Within HSE, potassium tetrasilicate [P-1] (-2.4% uniaxial strain along [100]) is found to have a calculated band gap of 6.28 eV.

Within PBE0@PBE, cubic barium metastannate [Pm-3m] is found to have a calculated band gap of 2.71 eV. Experiment gives it a band gap of 3.0 eV.

Within DFT-LDA, Sc<sub>2</sub>InN<sub>3</sub> [C2/m] (-0.8% biaxial strain in the (001) plane) is found to have a calculated band gap of 0.70 eV.

Within PBE0, cubic cesium tantalum niobium oxide (Cs2TaNbO6) [Fm-3m] is found to have a calculated band gap of 3.41 eV.

Ge3SiO8 [P2] (-0.5% biaxial strain in the (001) plane) was studied in PBE0@PBE, where its calculated band gap equals 5.35 eV.

La<sub>2</sub>PbGeO<sub>6</sub> [P4/mmm] was studied in r²SCAN, where its calculated band gap equals 0.00 eV.

Within PBE0, cubic lead(II) titanate [Pm-3m] is found to have a calculated band gap of 3.47 eV.

Within HSE06@PBE, RbNaHI [P4mm] (+2% uniaxial strain along [001]) is found to have a calculated band gap of 4.28 eV.

Within PBE0@PBE, Ca<sub>3</sub>In<sub>2</sub>As<sub>4</sub> [Pnnm] is found to have a calculated band gap of 1.44 eV.

perovskite lanthanum lutetium oxide was studied in HSE06@PBE (remark: doubtful), where its calculated band gap equals 7.55 eV. Measurements on it find an optical gap of 5.6 eV (perovskite).

Within GGA-PBE, InGa<sub>2</sub>N<sub>3</sub> [Cm] (-3% biaxial strain in the (001) plane) is found to have a calculated band gap of 0.82 eV.

Pb2ZrTiO6 [Pmm2] was studied in r2SCAN0, where its calculated band gap equals 4.44 eV.

Within PBE0@PBE, ordered Mg<sub>0.5</sub>Zn<sub>0.5</sub>S<sub>5</sub> [C2/m] (on the lattice of MgCdS10) is found to have a calculated band gap of 2.19 eV.

Within GW (G0W0 from PBE), Sc<sub>2</sub>O<sub>2</sub>Se [I4/mmm] (at 15 GPa) is found to have a calculated band gap of 2.47 eV.

ordered Cd<sub>2</sub>Sn<sub>0.5</sub>Si<sub>0.5</sub>O<sub>4</sub> [I-4] (+1.5% uniaxial strain along [001]) was studied in RPBE, where its calculated band gap equals 1.13 eV.

Na<sub>2</sub>HgI<sub>4</sub> [I-4] was studied in GGA-PBE, where its calculated band gap equals 2.34 eV.